Relaxed structures from a DFT study of interstitial H near the interface of nitrided SiO2 on 4H-SiC(11-20)

They can include metastable forms and reference structures, such as a clean host or a free molecule. Learned potentials proposed many of the starting structures, and made any amorphous part.

A periodic cell (C136H9N24O120Si214, net moment 1 μB), relaxed in HSE06:
503
Lattice="10.6618 10.0772 0 -10.6618 10.0772 0 0.2082 1.0451 27.3764" pbc="T T T"
Si -8.029 10.242 0.624
Si 2.628 10.239 0.613
C -7.935 12.202 0.583
C 2.721 12.203 0.583
Si 0.956 2.88 0.652
Si -0.704 5.38 0.705
Si 6.2 7.815 0.723
C -4.357 9.679 0.724
C 6.302 9.689 0.714
Si 8.016 10.476 0.735
Si 0.947 12.956 0.661
Si -0.711 15.461 0.709
Si 4.594 5.28 0.798
Si -4.448 7.805 0.751
Si 0.935 7.837 0.793
Si -2.649 10.476 0.761
Si -4.395 12.927 0.807
Si 6.265 12.926 0.8
Si 4.595 15.358 0.803
Si 0.933 17.917 0.804
N -4.448 4.599 0.921
N 0.881 4.639 0.874
N -6.022 7.031 0.934
N 4.631 7.031 0.924
N -0.649 7.128 0.924
N -9.657 9.601 0.873
N 1.003 9.599 0.873
N -2.813 12.223 0.938
N 7.85 12.223 0.922
N -4.448 14.677 0.918
N 0.873 14.717 0.874
N -0.65 17.209 0.925
C 0.039 2.126 2.14
C -1.726 4.664 2.139
C -7.042 9.655 2.145
C 3.619 9.656 2.137
C -1.728 14.742 2.144
Si 0.073 0.238 2.182
Si -1.752 2.773 2.185
C 3.584 4.639 2.234
Si -3.495 5.28 2.218
Si 1.822 5.271 2.218
C -3.449 7.166 2.187
C 1.88 7.151 2.234
C 7.207 7.17 2.163
Si -7.009 7.749 2.225
Si 3.651 7.749 2.219
Si -1.677 7.793 2.203
C -1.698 9.695 2.181
C 8.961 9.699 2.165
Si -5.286 10.336 2.216
Si 0.074 10.313 2.189
Si 5.375 10.339 2.209
C 0.038 12.202 2.15
Si -7.079 12.819 2.216
Si 3.58 12.818 2.215
Si -1.751 12.852 2.196
C 3.582 14.716 2.236
Si 1.819 15.348 2.219
Si -3.497 15.36 2.214
C 1.881 17.228 2.24
Si -1.682 17.875 2.196
C -5.316 12.219 2.263
C 5.344 12.22 2.258
Si 0.917 2.753 3.725
Si -0.838 5.282 3.735
Si -4.36 7.797 3.75
Si 6.299 7.799 3.738
C -9.724 9.687 3.744
C -4.374 9.689 3.74
C 6.285 9.691 3.734
Si -7.943 10.295 3.717
Si -2.593 10.325 3.748
Si 2.719 10.295 3.717
Si 8.066 10.326 3.736
C -7.971 12.194 3.734
C 2.691 12.193 3.736
Si 0.917 12.828 3.732
Si -0.84 15.361 3.736
C 0.936 4.645 3.757
C -4.378 4.659 3.771
Si 4.497 5.275 3.77
C -6.139 7.173 3.778
C -0.824 7.182 3.764
C 4.521 7.175 3.775
Si 0.962 7.793 3.764
C 0.94 9.686 3.751
C -2.6 12.227 3.764
C 8.061 12.228 3.755
Si -4.39 12.844 3.773
Si 6.27 12.844 3.771
C -4.377 14.738 3.769
C 0.934 14.721 3.758
Si 4.496 15.351 3.772
C -0.829 17.261 3.759
Si 0.959 17.871 3.763
Si 0.057 0.243 5.276
C 0.046 2.136 5.271
Si -1.725 2.764 5.288
C 3.605 4.643 5.293
C -1.723 4.653 5.277
Si -3.496 5.285 5.296
Si 1.829 5.277 5.287
C -3.481 7.178 5.286
C 1.846 7.173 5.293
C 7.177 7.18 5.278
Si -7.04 7.798 5.294
Si -1.709 7.802 5.293
Si 3.622 7.799 5.294
C -7.047 9.688 5.264
C -1.715 9.69 5.285
C 3.614 9.688 5.267
C 8.943 9.692 5.274
Si -5.268 10.319 5.276
Si 0.06 10.319 5.288
Si 5.391 10.319 5.274
C -5.283 12.213 5.293
C 0.047 12.211 5.281
C 5.378 12.213 5.292
Si -7.063 12.831 5.275
Si -1.724 12.841 5.296
Si 3.598 12.829 5.278
C -1.723 14.73 5.279
C 3.603 14.718 5.295
Si -3.496 15.364 5.295
Si 1.828 15.352 5.288
C 1.845 17.248 5.289
Si -1.712 17.881 5.287
Si 0.939 2.763 6.805
C -4.389 4.653 6.827
C 0.942 4.651 6.819
Si -0.83 5.285 6.814
Si 4.498 5.282 6.823
C -6.153 7.176 6.826
C -0.821 7.179 6.822
C 4.507 7.178 6.828
Si -4.379 7.803 6.814
Si 0.953 7.802 6.821
Si 6.28 7.804 6.811
C -9.715 9.69 6.809
C -4.382 9.691 6.811
C 0.948 9.69 6.828
C 6.275 9.692 6.811
Si -7.941 10.322 6.804
Si -2.607 10.324 6.819
Si 2.721 10.321 6.813
Si 8.05 10.326 6.809
C -7.948 12.215 6.814
C -2.616 12.218 6.829
C 2.713 12.213 6.819
C 8.043 12.219 6.821
Si -4.392 12.843 6.822
Si 0.939 12.837 6.816
Si 6.267 12.842 6.821
C -4.388 14.732 6.826
C 0.94 14.725 6.821
Si -0.831 15.362 6.815
Si 4.497 15.357 6.824
C -0.823 17.256 6.816
Si 0.952 17.878 6.812
C 0.048 2.141 8.336
C -1.723 4.654 8.349
Si 1.832 5.287 8.349
C -3.486 7.181 8.342
C 1.844 7.181 8.349
C 7.173 7.182 8.341
Si -1.712 7.804 8.35
C -7.048 9.694 8.341
C 8.942 9.694 8.34
Si -5.273 10.327 8.34
Si 5.383 10.327 8.344
C -5.283 12.221 8.348
C 5.376 12.22 8.349
Si 1.831 15.36 8.349
C 1.844 17.253 8.336
Si -1.715 17.883 8.342
Si 0.056 20.402 8.339
Si -1.728 2.766 8.353
C 3.607 4.656 8.354
Si -3.497 5.288 8.355
Si -7.044 7.804 8.352
Si 3.617 7.806 8.36
C -1.715 9.693 8.354
C 3.609 9.695 8.354
Si 0.059 10.323 8.367
C 0.049 12.215 8.353
Si -7.057 12.844 8.352
Si -1.726 12.841 8.362
Si 3.602 12.841 8.358
C -1.724 14.73 8.351
C 3.605 14.73 8.355
Si -3.497 15.367 8.354
Si 0.932 2.768 9.87
C -4.39 4.66 9.889
C 0.939 4.656 9.878
Si -0.838 5.285 9.885
Si 4.5 5.291 9.884
C -6.146 7.185 9.886
C -0.818 7.18 9.878
C 4.513 7.187 9.895
Si -4.372 7.809 9.871
Si 0.959 7.805 9.881
Si 6.287 7.811 9.873
C -9.713 9.692 9.868
C -4.378 9.697 9.866
C 0.948 9.693 9.915
C 6.275 9.698 9.873
Si -7.938 10.326 9.877
Si -2.604 10.328 9.888
Si 2.723 10.323 9.901
Si 8.049 10.33 9.873
C -7.952 12.222 9.891
C -2.62 12.221 9.9
C 2.709 12.219 9.902
C 8.037 12.223 9.888
Si -4.395 12.85 9.878
Si 0.931 12.836 9.891
Si 6.262 12.849 9.879
C -4.388 14.738 9.888
C 0.936 14.725 9.881
Si -0.838 15.36 9.885
Si 4.499 15.366 9.883
C -0.82 17.255 9.867
Si 0.958 17.88 9.859
C 0.038 2.145 11.389
Si -1.746 2.759 11.433
C -1.741 4.653 11.425
C 3.619 4.669 11.416
Si -3.514 5.297 11.425
Si 1.836 5.286 11.405
C -3.482 7.194 11.398
C 1.857 7.189 11.4
C 7.181 7.193 11.4
Si -7.027 7.809 11.421
Si -1.695 7.812 11.408
Si 3.636 7.809 11.439
C -7.042 9.706 11.416
C -1.72 9.703 11.429
C 3.613 9.705 11.446
C 8.939 9.705 11.4
Si -5.261 10.335 11.39
Si 5.396 10.334 11.408
C -5.281 12.237 11.403
C 0.041 12.214 11.426
C 5.377 12.235 11.41
Si -1.743 12.832 11.448
Si -7.069 12.855 11.431
Si 3.591 12.851 11.44
C -1.74 14.726 11.429
C 3.618 14.742 11.415
Si -3.512 15.373 11.425
Si 1.834 15.352 11.403
C 1.857 17.255 11.372
Si -1.697 17.89 11.393
Si 0.054 20.402 11.398
Si 0.059 10.317 11.466
Si 0.89 2.756 12.943
C 0.928 4.651 12.941
Si -0.824 5.302 12.931
C -0.768 7.187 12.933
Si -4.345 7.813 12.95
C -4.371 9.708 12.933
C 6.294 9.704 12.948
Si -7.959 10.354 12.942
C 0.929 14.71 12.949
Si -0.817 15.372 12.93
C -0.768 17.257 12.913
Si 0.997 17.879 12.907
C 0.958 19.766 12.938
Si 4.478 5.298 12.979
C -6.111 7.186 12.99
C 4.561 7.181 13.004
Si 1.004 7.801 12.956
Si 6.327 7.807 12.959
Si -2.593 10.313 12.992
Si 2.718 10.347 12.995
Si 8.065 10.314 12.964
C -8.001 12.238 12.998
C -2.644 12.219 13.024
C 2.669 12.231 13.017
C 8.009 12.217 13.004
Si 0.891 12.806 12.989
Si -4.415 12.856 12.959
Si 6.244 12.859 12.961
C -4.397 14.748 13.003
C 6.259 14.751 13.004
Si 4.477 15.38 12.973
C 0.959 9.69 13.069
N -0.101 2.059 14.225
N 2.027 7.118 14.219
N -3.338 7.16 14.242
N -5.447 12.224 14.227
N 5.23 12.227 14.249
N 2 17.199 14.182
N 3.483 4.632 14.286
N -1.653 9.595 14.325
N 9.011 9.589 14.28
Si -5.334 10.463 14.345
N -0.088 12.093 14.3
N 3.486 14.714 14.282
N -3.323 17.223 14.254
Si 1.878 5.384 14.38
Si -7.096 7.844 14.438
Si -1.727 7.834 14.402
C -7.039 9.705 14.43
Si 5.375 10.465 14.391
Si -7.028 12.956 14.435
Si 3.643 12.96 14.443
Si 1.882 15.465 14.37
Si -1.714 17.913 14.377
Si -0.047 20.45 14.401
Si -1.675 2.793 14.485
C -1.68 4.693 14.514
Si -3.434 5.408 14.452
Si 3.601 7.834 14.47
C 3.667 9.701 14.475
Si -0.066 10.342 14.546
Si -1.665 12.86 14.514
C -1.658 14.77 14.528
Si -3.421 15.466 14.451
H -7.565 10.058 15.327
H 3.148 10.051 15.376
O -4.369 10.095 15.577
O 6.378 10.121 15.616
O 0.903 5.174 15.69
O -1.02 7.133 15.71
O 0.926 15.261 15.695
O -0.968 17.24 15.701
O -4.222 5.015 15.81
H -2.242 12.372 15.785
H 8.439 12.359 15.759
O -4.196 15.008 15.796
Si -0.695 5.524 15.876
O -6.538 7.338 15.874
O 4.203 7.352 15.9
Si -0.668 15.609 15.883
O -7.516 12.592 15.96
O 3.121 12.601 15.957
O 0.426 9.917 16.068
H 0.324 18.467 16.606
O 0.954 19.132 16.909
O 4.143 4.656 17.106
O 4.108 14.75 17.092
Si -4.353 9.993 17.16
Si 6.472 10.008 17.203
Si -4.937 15.098 17.213
Si 5.676 15.162 17.215
O -1.16 5.098 17.362
Si -6.157 7.627 17.41
Si 4.667 7.595 17.427
Si -7.346 13.373 17.385
Si 3.309 13.381 17.381
O -1.103 15.22 17.389
O -5.656 9.153 17.604
O -3.008 9.273 17.62
O 5.224 9.091 17.659
O 7.854 9.348 17.705
Si 0.495 9.951 17.702
O 5.836 6.53 17.76
O -4.967 6.591 17.791
O -4.287 11.469 17.76
O 6.448 11.486 17.809
O 1.867 3.521 18.033
O 0.385 11.488 18.149
O 1.881 13.618 18.067
O 0.501 1.293 18.201
O -4.279 14.043 18.237
O 6.357 14.097 18.217
O 1.899 9.375 18.26
Si 0.702 19.855 18.328
O 3.441 7.337 18.442
O 4.211 12.554 18.448
O 3.234 17.467 18.378
O -0.655 9.138 18.514
O -6.471 12.564 18.493
Si -4.864 12.615 18.708
Si 5.811 12.655 18.695
Si -0.836 4.985 18.936
Si 0.918 2.633 18.997
Si -2.192 9.255 19.005
Si 0.91 12.731 19.008
Si -0.798 15.111 18.971
O -0.586 19.195 19.047
Si 8.486 9.296 19.197
O -8.638 9.586 19.23
O -0.433 3.464 19.291
O 0.412 5.955 19.307
Si 2.714 8.469 19.328
O -0.401 13.6 19.371
O 0.458 16.06 19.37
Si -7.776 8.296 19.666
O -2.776 7.995 19.819
O -2.076 5.457 19.875
O -2.431 10.564 19.94
O -2.056 15.595 19.875
O 7.841 8.044 19.98
O 8.166 10.641 20.025
O 3.88 9.296 20.073
O -4.393 12.355 20.215
O 6.229 12.459 20.23
O -6.354 8.745 20.271
O 1.744 12.282 20.313
O 1.71 2.323 20.36
O 1.764 7.829 20.471
Si 0.645 6.705 20.723
Si -2.245 6.814 20.764
Si -2.21 16.904 20.836
O 1.997 17.602 20.772
Si 0.692 16.677 20.853
Si -3.464 11.268 20.975
Si 7.098 11.339 21.011
O -0.769 7.317 21.231
O -0.715 17.36 21.303
Si -6.011 9.669 21.543
Si 4.483 9.773 21.487
O 6.047 10.196 21.484
O -6.967 10.955 21.453
O -4.468 10.143 21.573
Si -8.28 11.837 21.697
O 3.652 11.096 21.846
Si 2.284 11.925 21.776
O 1.034 5.638 21.878
O -3.213 6.583 22.028
O 0.973 15.545 21.966
O -2.635 12.035 22.128
O -3.167 16.61 22.091
O 7.958 12.063 22.17
O 4.272 8.574 22.549
O -9.411 10.976 22.485
O 1.117 11.061 22.503
O -1.027 4.111 22.643
O -7.8 13.05 22.666
O 2.622 13.232 22.673
O -1.072 14.135 22.733
O -6.367 8.742 22.805
O -3.747 14.248 23.018
O 6.963 14.295 23.011
Si 0.191 5.086 23.147
Si -2.425 13.31 23.101
Si 8.288 13.359 23.08
Si -3.826 5.804 23.321
Si 0.115 15.117 23.26
Si -3.851 15.835 23.345
O -5.36 6.319 23.595
O 5.288 6.31 23.575
Si 4.924 7.885 23.852
O -0.404 6.288 24.025
Si -5.699 7.88 23.978
O -0.495 16.377 24.031
O 1.243 4.398 24.138
O 6.374 8.537 24.067
Si -9.587 10.786 24.081
Si 1.013 10.817 24.097
Si 2.399 3.293 24.179
O -4.214 8.455 24.152
Si 2.306 13.425 24.246
O 1.124 14.502 24.348
O 10.18 10.715 24.449
O 1.879 9.541 24.531
O -0.532 10.734 24.483
O -8.727 9.52 24.559
O -2.173 12.816 24.624
O 8.609 12.85 24.588
O -2.927 5.981 24.666
O -2.998 16.028 24.717
O -8.936 12.06 24.835
O 1.703 12.063 24.862
O 7.597 10.506 25.002
O -1.791 18.303 25.042
Si -1.511 6.62 25.131
O -1.707 8.222 25.076
O 3.996 8.223 25.145
O -3.084 10.463 25.085
O -7.039 13.811 25.115
O 3.589 13.828 25.118
Si 7.43 8.925 25.197
Si -1.781 11.387 25.246
Si 8.927 11.392 25.199
Si -1.588 16.707 25.15
O -6.616 8.176 25.284
Si -3.165 8.877 25.268
Si -7.802 9.143 25.828
Si 2.832 9.161 25.781
O -1.106 6.095 26.606
O 6.909 8.412 26.631
O 3.375 10.476 26.628
Si -6.61 14.063 26.644
Si 4.043 14.069 26.646
O -1.146 16.199 26.619
O -3.671 8.355 26.7
O -7.271 10.474 26.651
H 0.434 3.62 26.785
O 1.878 8.361 26.814
O -1.486 11.396 26.824
O 9.171 11.384 26.789
H 0.413 13.688 26.805
O 1.878 18.43 26.835
O 4.12 5.611 26.868
O -5.061 13.545 26.857
O 5.593 13.549 26.85
O 4.118 15.692 26.874
H -4.683 11.065 27.206
H 5.972 11.079 27.199

A periodic cell (C136H9N24O120Si214, charge -1), relaxed in HSE06:
503
Lattice="10.6618 10.0772 0 -10.6618 10.0772 0 0.2082 1.0451 27.3764" pbc="T T T"
Si -8.029 10.242 0.619
Si 2.632 10.243 0.614
C -7.938 12.204 0.579
C 2.723 12.206 0.581
Si 0.951 2.88 0.652
Si -0.708 5.383 0.698
Si -4.453 7.812 0.74
Si 6.199 7.815 0.727
C -4.358 9.687 0.721
C 6.303 9.689 0.718
Si -2.649 10.482 0.746
Si 8.015 10.479 0.74
Si 0.949 12.959 0.657
Si -0.71 15.464 0.701
Si 4.589 5.28 0.794
Si 0.938 7.84 0.787
Si -4.4 12.929 0.802
Si 6.264 12.928 0.803
Si 4.593 15.359 0.801
Si 0.938 17.917 0.799
N -4.45 4.601 0.92
N 0.877 4.64 0.872
N -6.025 7.033 0.931
N 4.63 7.031 0.925
N -0.646 7.132 0.92
N -9.656 9.601 0.875
N 1.006 9.602 0.871
N -2.817 12.228 0.934
N 7.847 12.226 0.93
N -4.452 14.679 0.917
N 0.874 14.719 0.874
N -0.647 17.211 0.924
C 0.039 2.127 2.144
C -1.727 4.666 2.138
C -7.043 9.657 2.144
C 3.619 9.657 2.139
C 0.038 12.204 2.147
C -1.729 14.745 2.139
Si 0.074 0.238 2.186
Si -1.752 2.775 2.189
C 3.581 4.639 2.232
Si -3.496 5.282 2.216
Si 1.819 5.271 2.217
C -3.45 7.169 2.177
C 1.879 7.152 2.232
C 7.207 7.17 2.165
Si 3.65 7.75 2.22
Si -7.01 7.75 2.224
Si -1.677 7.796 2.197
C -1.699 9.699 2.17
C 8.962 9.7 2.169
Si -5.287 10.339 2.215
Si 0.075 10.315 2.185
Si 5.375 10.34 2.213
Si -7.082 12.819 2.212
Si 3.58 12.82 2.215
Si -1.753 12.854 2.192
C 3.581 14.717 2.236
Si 1.818 15.349 2.22
Si -3.499 15.36 2.212
C 1.88 17.229 2.24
Si -1.68 17.875 2.197
C -5.319 12.221 2.261
C 5.343 12.221 2.261
Si 0.916 2.752 3.729
Si -0.84 5.283 3.735
Si -4.36 7.798 3.746
Si 6.3 7.798 3.74
C -4.375 9.691 3.739
C 0.939 9.687 3.75
C 6.286 9.691 3.737
Si -7.944 10.295 3.72
Si -2.593 10.326 3.744
Si 2.719 10.295 3.719
Si 8.067 10.326 3.742
C -7.972 12.194 3.734
C 2.69 12.194 3.736
Si 0.916 12.829 3.732
Si -0.841 15.361 3.736
C 0.934 4.645 3.757
C -4.378 4.66 3.771
Si 4.495 5.274 3.77
C -6.14 7.175 3.779
C -0.827 7.184 3.76
C 4.52 7.175 3.775
Si 0.96 7.794 3.762
C -9.724 9.687 3.75
C -2.601 12.228 3.761
C 8.061 12.228 3.759
Si -4.392 12.844 3.772
Si 6.27 12.844 3.773
C -4.378 14.738 3.769
C 0.933 14.722 3.759
Si 4.495 15.351 3.773
C -0.829 17.261 3.761
Si 0.959 17.871 3.766
Si 0.058 0.242 5.287
C 0.047 2.135 5.277
Si -1.725 2.763 5.294
C 3.603 4.642 5.294
C -1.723 4.653 5.277
Si -3.497 5.285 5.298
Si 1.827 5.275 5.29
C -3.483 7.178 5.284
C 1.845 7.172 5.292
C 7.177 7.179 5.28
Si -7.041 7.798 5.297
Si -1.71 7.802 5.292
Si 3.622 7.798 5.296
C -7.048 9.687 5.268
C -1.717 9.69 5.282
C 3.613 9.687 5.269
C 8.944 9.691 5.281
Si -5.269 10.318 5.278
Si 0.059 10.318 5.289
Si 5.392 10.318 5.278
C -5.283 12.213 5.293
C 0.047 12.211 5.281
C 5.378 12.212 5.294
Si -7.064 12.829 5.278
Si -1.725 12.84 5.296
Si 3.597 12.829 5.28
C -1.724 14.73 5.279
C 3.603 14.718 5.296
Si -3.498 15.363 5.296
Si 1.826 15.352 5.292
C 1.844 17.249 5.294
Si -1.712 17.88 5.292
Si 0.938 2.76 6.815
C 0.941 4.649 6.822
C -4.389 4.652 6.828
Si -0.831 5.283 6.818
Si 4.497 5.28 6.827
C -6.155 7.175 6.829
C -0.822 7.177 6.821
C 4.506 7.176 6.829
Si -4.38 7.802 6.816
Si 0.952 7.8 6.822
Si 6.281 7.802 6.815
C -9.716 9.689 6.824
C -4.384 9.69 6.812
C 0.947 9.688 6.828
C 6.276 9.69 6.814
Si -7.941 10.32 6.814
Si -2.608 10.323 6.82
Si 2.721 10.319 6.816
Si 8.052 10.323 6.819
C -7.948 12.213 6.818
C -2.617 12.217 6.829
C 2.713 12.212 6.821
C 8.044 12.217 6.827
Si -4.393 12.841 6.824
Si 0.938 12.836 6.819
Si 6.268 12.841 6.826
C -4.388 14.73 6.827
C 0.94 14.725 6.824
Si -0.832 15.361 6.819
Si 4.496 15.356 6.828
C -0.824 17.254 6.822
Si 0.951 17.877 6.823
C 0.049 2.137 8.347
C -3.488 7.178 8.342
C 1.843 7.177 8.348
C 7.173 7.179 8.342
Si -5.275 10.325 8.346
Si 5.386 10.324 8.349
C -5.284 12.218 8.349
C 1.842 17.253 8.347
Si -1.727 2.762 8.363
C -1.724 4.651 8.352
C 3.606 4.652 8.356
Si -3.498 5.286 8.359
Si 1.831 5.282 8.355
Si -7.046 7.803 8.361
Si -1.713 7.801 8.352
Si 3.616 7.803 8.363
C -7.051 9.692 8.351
C -1.717 9.691 8.354
C 3.61 9.692 8.355
C 8.943 9.691 8.351
Si 0.058 10.321 8.37
C 0.049 12.213 8.354
C 5.376 12.218 8.351
Si -7.059 12.84 8.36
Si -1.726 12.839 8.366
Si 3.602 12.839 8.363
C -1.724 14.728 8.354
C 3.604 14.728 8.358
Si -3.497 15.364 8.358
Si 1.829 15.359 8.357
Si -1.714 17.879 8.353
Si 0.057 20.399 8.365
Si 0.931 2.759 9.888
C 0.938 4.649 9.883
C -4.391 4.656 9.89
Si -0.838 5.28 9.891
Si 4.5 5.286 9.889
C -6.149 7.182 9.892
C -0.819 7.175 9.877
C 4.513 7.183 9.895
Si -4.374 7.806 9.876
Si 0.958 7.8 9.883
Si 6.288 7.807 9.878
C -9.715 9.69 9.905
C -4.382 9.694 9.87
C 0.948 9.689 9.915
C 6.278 9.694 9.875
Si -7.94 10.321 9.897
Si -2.606 10.324 9.892
Si 2.724 10.32 9.903
Si 8.055 10.325 9.891
C -7.952 12.217 9.899
C -2.62 12.218 9.901
C 2.709 12.216 9.904
C 8.039 12.218 9.897
Si -4.397 12.846 9.882
Si 0.931 12.835 9.896
Si 6.264 12.845 9.884
C -4.389 14.734 9.889
C 0.936 14.724 9.887
Si -0.839 15.358 9.895
Si 4.497 15.363 9.889
C -0.821 17.253 9.878
Si 0.956 17.878 9.88
C 0.039 2.138 11.41
Si -1.744 2.751 11.447
C -1.74 4.647 11.429
C 3.618 4.663 11.419
Si -3.512 5.291 11.428
Si 1.834 5.275 11.414
C -3.48 7.188 11.398
C 1.855 7.182 11.398
C 7.181 7.189 11.401
Si -7.031 7.805 11.434
Si -1.695 7.806 11.41
Si 3.635 7.804 11.439
C -7.048 9.702 11.435
C -1.72 9.697 11.427
C 3.614 9.701 11.445
C 8.941 9.7 11.422
Si -5.264 10.33 11.4
Si 5.4 10.33 11.41
C -5.281 12.231 11.404
C 0.04 12.21 11.427
C 5.377 12.231 11.41
Si -7.072 12.847 11.443
Si 3.59 12.847 11.446
C -1.74 14.724 11.435
C 3.615 14.739 11.419
Si -3.511 15.37 11.43
Si 1.83 15.353 11.417
C 1.851 17.258 11.394
Si -1.695 17.886 11.413
Si 0.057 10.314 11.468
Si -1.743 12.83 11.452
Si 0.058 20.394 11.46
C 0.929 4.637 12.949
Si -0.82 5.293 12.938
C -0.768 7.179 12.932
C -4.366 9.699 12.933
C 6.298 9.7 12.945
Si -0.821 15.371 12.948
C -0.771 17.256 12.934
Si 0.994 17.884 12.948
Si 0.885 2.733 12.979
Si 4.479 5.293 12.982
C -6.107 7.179 12.989
C 4.558 7.177 12.998
Si -4.342 7.805 12.953
Si 1.001 7.794 12.954
Si 6.324 7.803 12.961
Si -7.962 10.345 12.98
Si -2.591 10.306 12.994
Si 2.711 10.343 12.993
Si 8.079 10.307 12.997
C -7.999 12.23 13.012
C -2.643 12.211 13.023
C 2.664 12.226 13.021
C 8.012 12.213 13.015
Si 0.888 12.804 12.994
Si -4.412 12.854 12.96
Si 6.248 12.853 12.964
C -4.397 14.744 13.001
C 0.926 14.706 12.956
C 6.261 14.745 13.002
Si 4.477 15.374 12.979
C 0.948 19.77 13.04
C 0.955 9.684 13.066
N -3.334 7.149 14.243
N 2.022 7.111 14.212
N -5.44 12.221 14.222
N 5.222 12.222 14.239
N 2.017 17.186 14.194
N -0.101 2.037 14.26
N 3.486 4.627 14.287
N -1.649 9.585 14.323
N 9.017 9.593 14.315
N -0.091 12.086 14.3
N 3.486 14.706 14.284
N -3.334 17.221 14.25
Si 1.88 5.376 14.385
Si -7.08 7.831 14.449
Si -1.724 7.824 14.405
Si -5.318 10.461 14.352
Si 5.359 10.46 14.374
Si -7.02 12.95 14.446
Si 3.642 12.956 14.449
Si 1.879 15.46 14.383
Si -1.721 17.915 14.412
Si -1.668 2.78 14.505
C -1.671 4.685 14.518
Si -3.425 5.394 14.45
Si 3.594 7.827 14.461
C -7.015 9.694 14.452
C 3.656 9.693 14.466
Si -1.67 12.854 14.518
C -1.665 14.755 14.536
Si -3.424 15.466 14.457
Si -0.066 10.337 14.551
Si -0.045 20.437 14.562
H -7.538 10.048 15.35
H 3.144 10.045 15.37
O -4.317 10.128 15.565
O 6.346 10.118 15.597
O 0.91 5.172 15.695
O -1.014 7.126 15.71
O 0.917 15.245 15.695
O -1.031 17.198 15.712
O -4.211 4.972 15.797
H -2.246 12.351 15.782
H 8.418 12.364 15.771
O -4.226 15.013 15.787
Si -0.687 5.516 15.886
O -6.482 7.31 15.86
O 4.184 7.33 15.887
Si -0.676 15.605 15.903
O -7.49 12.574 15.964
O 3.134 12.599 15.97
O 0.499 20.101 16.016
O 0.429 9.917 16.073
O 4.121 4.64 17.121
Si -4.306 10.002 17.148
O 4.129 14.75 17.091
Si 6.418 10.005 17.183
Si -4.962 15.097 17.21
Si 5.703 15.143 17.21
H 1.002 18.336 17.292
O -1.143 5.096 17.372
Si -6.096 7.605 17.399
Si 4.637 7.588 17.415
Si -7.358 13.343 17.404
Si 3.316 13.392 17.391
O -1.099 15.175 17.4
O -5.588 9.129 17.564
O 5.155 9.099 17.625
O -2.952 9.293 17.604
O 7.787 9.338 17.64
Si 0.505 9.964 17.71
Si 0.686 19.729 17.737
O 5.808 6.53 17.755
O -4.897 6.574 17.766
O -4.26 11.47 17.765
O 6.392 11.485 17.782
O 1.852 3.455 18.032
O 0.407 1.237 18.081
O 0.377 11.504 18.144
O 1.88 13.629 18.059
O -4.275 14.05 18.223
O 6.374 14.083 18.219
O 1.914 9.405 18.27
O 3.409 7.327 18.427
O 3.321 17.442 18.38
O -0.625 9.138 18.536
O -6.451 12.556 18.503
O 4.201 12.581 18.483
O -8.56 9.709 18.713
Si -4.849 12.62 18.703
Si 5.808 12.65 18.7
O -0.573 19.212 18.751
Si 0.868 2.49 18.917
Si -0.808 4.928 18.943
Si -2.171 9.247 19.006
Si 0.914 12.744 19.007
Si -0.783 15.126 18.982
Si 8.552 9.31 19.07
O -0.437 3.405 19.272
O 0.439 5.903 19.327
Si 2.714 8.469 19.326
Si -7.837 8.49 19.442
O -0.381 13.615 19.405
O 0.467 16.08 19.359
O -2.76 7.97 19.792
O -2.052 5.423 19.876
O 7.872 8.076 19.888
O -2.043 15.611 19.882
O -2.425 10.543 19.955
O 8.208 10.633 19.96
O 3.898 9.272 20.07
O -6.452 8.961 20.157
O -4.356 12.381 20.207
O 6.256 12.439 20.221
O 1.674 2.228 20.306
O 1.764 12.271 20.295
O 1.762 7.826 20.464
O 1.888 17.883 20.59
Si 0.659 6.686 20.723
Si -2.23 6.79 20.742
Si 0.699 16.833 20.774
Si -2.207 16.963 20.783
Si -3.454 11.279 20.972
Si 7.153 11.31 20.963
O -0.76 7.301 21.216
O -0.728 17.444 21.262
Si -6.051 9.722 21.502
Si 4.521 9.771 21.467
O 6.088 10.179 21.455
O -4.492 10.18 21.562
O -6.976 11.028 21.589
Si -8.343 11.859 21.684
O 3.686 11.097 21.82
Si 2.315 11.921 21.754
O 1.055 5.655 21.911
O 1.044 15.746 21.938
O -3.201 6.576 22.01
O -2.587 12.061 22.099
O 7.993 12.051 22.138
O -3.164 16.684 22.053
O 4.294 8.588 22.547
O -9.462 10.99 22.488
O 1.146 11.065 22.491
O -1.012 4.117 22.65
O -7.929 13.124 22.633
O 2.652 13.234 22.646
O -6.359 8.686 22.701
O -0.986 14.191 22.684
Si -2.343 13.353 23.046
O -3.667 14.292 22.962
O 6.978 14.288 22.993
Si 8.303 13.348 23.054
Si 0.19 5.107 23.164
Si 0.183 15.219 23.195
Si -3.818 5.797 23.299
Si -3.811 15.873 23.299
O -5.348 6.319 23.578
O 5.317 6.319 23.558
Si 4.94 7.89 23.844
Si -5.702 7.887 23.919
O -0.424 6.32 24.016
O -0.467 16.429 24.017
O -4.229 8.49 24.121
O 6.386 8.545 24.075
Si -9.607 10.797 24.078
Si 1.024 10.845 24.084
Si 2.357 3.319 24.175
O 1.214 4.44 24.205
Si 2.323 13.46 24.211
O 1.197 14.593 24.279
O 1.905 9.584 24.533
O -0.519 10.726 24.473
O 10.168 10.707 24.471
O -8.737 9.536 24.554
O -2.104 12.844 24.572
O 8.603 12.846 24.571
O -2.938 5.989 24.657
O -2.969 16.056 24.683
O -8.957 12.074 24.832
O 1.67 12.122 24.837
O 7.583 10.516 25.03
Si -1.529 6.639 25.124
O -1.73 8.24 25.072
O 4.003 8.226 25.137
O -3.082 10.496 25.053
O -7.053 13.809 25.101
O 3.604 13.822 25.111
Si -1.565 16.728 25.136
O -1.779 18.325 25.066
O -6.621 8.197 25.229
Si -3.184 8.908 25.241
Si 7.433 8.931 25.21
Si -1.768 11.409 25.214
Si 8.918 11.399 25.203
Si -7.801 9.151 25.808
Si 2.846 9.172 25.776
O -1.118 6.112 26.6
O 6.906 8.407 26.637
O -7.27 10.477 26.646
O 3.386 10.486 26.63
Si -6.618 14.063 26.63
Si 4.045 14.069 26.639
O -1.133 16.204 26.607
O -3.698 8.387 26.674
H 0.423 3.619 26.791
O 1.886 8.373 26.806
O -1.495 11.417 26.8
O 9.169 11.403 26.795
H 0.418 13.696 26.798
O 1.89 18.436 26.831
O 4.116 5.612 26.864
O -5.067 13.548 26.851
O 5.595 13.55 26.853
O 4.117 15.692 26.872
H -4.688 11.071 27.205
H 5.974 11.079 27.203
